formula & symmetry & system & lab value & method & result \\
\hline
rocksalt aluminium nitride & - & ε$_{biax}$ = +1% in the (001) plane & unstrained AlN (wurtzite, P63mc): band gap = 6.02 eV (298 K) & LC-ωPBE & computed E$_{gap}$ 11.37 eV \\
BiMoN$_{3}$ & Cmcm & keeping the YMoN$_{3}$ lattice & - & DD-r2SCANH & computed minimum direct energy gap 1.974 eV \\